DFT results

(10-10)-oriented β-Si3N4 with 4.5 NH2 and 4.5 NH surface species per nm², band of the scissor of NH2 bonded to Si (6 modes per cell), computational cell 1.3 nm² in area; rev-vdW-DF2 (remark: such values missed their lab check in r2SCAN+rVV10); harmonic wavenumber (intensity-weighted mean): 1538 cm-1
Si(111) slab with a single H atom adsorbed on every top-layer atom, band of the umbrella of CH3 bonded to C (3 modes per cell) at the reacting site after the step Si-H* + Hf(NEtMe)4 → Si-Hf(NEtMe)3* + HNEtMe, computational cell 1.2 nm² in area; rev-vdW-DF2 (remark: the product may have lower forms); harmonic wavenumber (intensity-weighted mean): 1346 cm-1
quartz (SiO2) (P3221, #154), (O_{i}–Ge_{Si}) defect complex, charge +2, C1 symmetry, local vibrational mode: the only one, mainly a stretch of O-O; PBEsol at r2SCAN's lattice (remark: its lab check passed, but had no case like this); harmonic wavenumber: 1413 cm-1
OH-terminated α-Al2O3(0001) with 5.1 terminal OH nm⁻² and 5.1 bridging OH nm⁻², band of the Al-O stretch of OH bonded to Al (mixed with the motion of the slab's own bonds; 7 modes per cell), computational cell 1.4 nm² in area; rev-vdW-DF2 (remark: such values missed their lab check in r2SCAN+rVV10); harmonic wavenumber (intensity-weighted mean): 847 cm-1
otherwise H-terminated Ge(110), band of the Ge-Si stretch of SiH3 bonded to Ge (one mode per cell) at the reacting site after the step SiH4(g) → SiH3* + H* (at two bonded surface atoms (bare Ge and bare Ge)), computational cell 1.4 nm² in area; DFT-PBEsol (remark: the product may have lower forms); harmonic wavenumber: 332 cm-1
monoclinic HfO2, (Sr_{Hf}–N_{O}) defect complex, charge +3, at a 3-fold site of O, C1 symmetry, local vibrational mode: the highest of 2, mainly a stretch of O-N; HSE06 at r2SCAN's lattice (remark: its lab check passed, but had no case like this); harmonic wavenumber: 1429 cm-1